Calculated properties

rhombohedral europium oxyfluoride
functional: DFT-r2SCAN
remark: the magnetic order is undecided
largest atomic moment: 5.96 μB
magnetisation: 0.00 T
lead of parallel spins over the best other order: -1 meV per magnetic atom

Sr$_{5}$Mn$_{5}$O$_{13}$ [P4/m]
functional: r2SCAN+U
net moment: 0.00 μB/atom

Sc3CrO6 [R-3]
functional: r2SCAN+U
energy of formation: -3.56 eV/atom

Cr5F11 [Amm2]
functional: r2SCAN+U
calculated band gap: 1.50 eV

ScAl$_{2}$ [P6$_{3}$/mmc]
functional: DFT-PBE
density: 3.01 g/cm³
energy above competing phases: 6 meV/atom
cohesive energy: 4.14 eV/atom
states at Fermi level: 0.64 per eV per atom
observed: ScAl2 (Fd-3m): density = 3.017 g/cm³ (X-ray density)

orthorhombic SiP2 [Pnma]
functional: DFT-r2SCAN
density: 2.32 g/cm³
cohesive energy: 3.97 eV/atom

Ce(HPO$_{3}$)$_{2}$ [P$\bar{3}$m1]
functional: r2SCAN+rVV10
net moment: 0.00 μB/atom

Ce2GdAs2 [R-3m]
functional: DFT-r2SCAN
largest atomic moment: 7.09 μB
magnetisation: 0.90 T
size of the spin polarisation at Fermi level: 87 %

CsAg$_{2}$As [I4$_{1}$/amd]
functional: HSEsol
calculated least direct gap: 1.39 eV
density: 5.13 g/cm³

Bi$_{2}$Ta$_{3}$Te$_{5}$ [I$\bar{4}$3m]
functional: r2SCAN+rVV10
mass that the first step gives off as Te: 4.0 %

U2Ti3Si4 [P21/c]
functional: DFT-r2SCAN
remark: the magnetic order is undecided
net moment: 0.05 μB/atom

SrNi$_{2}$GeP [P4/nmm]
functional: DFT-r2SCAN
net moment: 0.00 μB/atom